DFT results

Crystal & Symmetry & Case & Functional & Remark & Result & lab value \\
\hline
Pt₃S₂Se₂Te₂ & C2/m & (110) surface plane, 11.0 Å film & BEEF-vdW & doubtful: it includes the strain energy of another functional's geometry & surface energy γ 0.71 J m-2 & - \\
ScCuIn & P63/mmc & neutral Sc interstitial, 36-atom cell & DFT (LDA) & - & density of states within about 0.4 eV of the Fermi energy 0.695 states/eV per atom & - \\
NaCdAs & F-43m & (110) surface, 9.2 Å film & DFT (LDA) & - & EA 3.32 eV & - \\
Rb₅AuO₂Te & P4/mmm & - & DFT-HSE06 & - & density 4.221 g/cm3; average nearest-neighbor distance 2.664 angstrom; lattice parameter along the a axis 5.685 angstrom; length of lattice vector c 9.542 angstrom; avg. distance from Rb to its 2 NNs 2.839 angstrom & - \\
HfCu₈In₃ & P1 & neutral Cu_In center (next to 12 Cu and 4 In), 36-atom cell, from the pure elements & DFT-HSE06 & doubtful: it includes the strain energy of another functional's geometry & formation energy E_f -0.03 eV & - \\
K₂PdF₃Cl & Amm2 & neutral V_Pd center, 28-atom cell, from the pure elements & DFT-PBEsol & - & formation energy E_f 3.09 eV & - \\
KMgSbBr4Cl2 & C2 & - & PET-OMat-S (machine-learned potential) & - & shear sound speed (polycrystalline) 1.316 km/s; Debye temperature (elastic) 134.9 K & - \\
Li2AgAsS4 & I-42m & (100) surface, 13.9 Å film & sX-LDA & - & theoretical bandgap energy 1.90 eV & - \\
Co₈FeRu₅Ni₂ & I4̄2m & - & HSE12s & - & total magnetic moment per atom 1.76 μB per atom & - \\
Sc₂MoO₆ & P4₂/mnm & (001) surface plane, 9.3 Å film & SCAN+rVV10 & doubtful: it includes the strain energy of another functional's geometry & surface energy γ 1.58 J m-2 & - \\
Sn2SSe2Te & Imm2 & (110) surface, 10.9 Å film & MACE-MPA-0 (machine-learned potential) & - & surface energy γ 0.20 J m-2 & - \\
PdNi₂Sn & P4/mmm & - & DFT-HSE06 & doubtful: the average over energy may be far from the value at the Fermi level itself, and can even change the other way & density of states within about 0.4 eV of the Fermi energy 0.452 states/eV per atom & - \\
LiSr₂CuO₄ & P4/mmm & Mg_Li center, 1 in 4 & DFT-HSE06 & doubtful & M_tot per cell 0.999 Bohr magnetons; highest spin moment of any atom 0.449 Bohr magnetons & - \\
Ti₂Sn₃SSe₉ & Cm & 2D slab, 1 layer & rVV10 & - & ΔEf -0.49 eV atom⁻¹ & - \\
ilmenite-type zinc metatitanate & - & - & HISS & - & theoretical widest band gap in the vicinity of the Fermi level 5.531 eV; theoretical gap between the highest occupied and lowest unoccupied levels 5.531 eV & band gap 3.06 eV \\
Ta₅Cu & P1̄ & - & EAM (force field) & doubtful: it relaxed to a cell whose proportions differ from the given one's by over 8% & volume per atom 17.0 Å^3/atom & - \\
SnGeSi4 & I-4m2 & (100) surface, 6.0 Å film, hydrogen-capped & optPBE-vdW & - & ionization energy 4.75 eV & - \\
BaMgAuGa₂ & Imm2 & (010) surface plane, 11.4 Å film & DFT-r2SCAN & - & work function Φ 3.41 eV & - \\
PtFeO₂ & R3̄m & - & r²SCAN-L & - & density of states within about 0.2 eV of the Fermi energy 0.846 states/eV per atom; average Fermi velocity 2.689 10⁵ m/s; spin polarization near EF -18.91 %; highest spin moment of any atom 3.601 Bohr magnetons & - \\
V2CdCl6 & C2/m & sheet, 2 layers & r²SCAN+rVV10 & not the ground state & energy of cleavage 0.22 J m-2 & - \\
Hf2Rh2In & P4/mbm & (100) surface, 7.5 Å film & SevenNet-l3i5 (machine-learned potential) & - & surface energy γ 1.26 J m-2 & - \\
MgCdSn2F12 & I4/mmm & - & PET-MAD-S 1.6+D3(BJ) (machine-learned potential) & - & ΔEf -2.66 eV atom⁻¹ & - \\
Ti8Ta2C5 & P-1 & neutral Ti vacancy (site 2 of 4), 30-atom cell, from the pure elements & DFT-PBEsol & - & formation energy E_f 4.82 eV & - \\
Y4Ge7 & P21 & neutral Ge vacancy (site 4 of 4), 44-atom cell, Y-rich & PET-MAD-S 1.6 (machine-learned potential) & doubtful & formation energy E_f -1.34 eV & - \\